Compound; Symmetry; Functional; Magnetic moment per atom [μ_B/atom]
NbON; Pca21; r2SCAN; 0.00